Calculated properties

| Crystal | Space group | Case | Theory | Result | observed |
|---|---|---|---|---|---|
| ordered Ti0.5Zr0.5O2 | Pmmn | - | DFT-LDA | energy of formation -3.5 eV/atom | ZrTiO4 (Pbcn): formation enthalpy = -2024.1 kJ/mol (298 K) |
| titanium disulfide | - | freestanding sheet | GGA-PBE | ionization energy 5.8 eV | - |
| ordered PbHf0.5Ti0.5O3 | P4mm | +1% equibiaxial strain in (001) | GGA-PBEsol | lattice constant a 5.680 Å; lattice constant c 4.145 Å; density 9.148 g/cm³; mean distance to the nearest neighbour 2.049 Å; shortest distance from Ti to its first shell of neighbours 1.761 Å; longest distance from Ti to its first shell of neighbours 1.978 Å | - |
| Ta3SnTe6 | P6_3/mcm | - | GGA-PBE | volume 30 Å³/atom | - |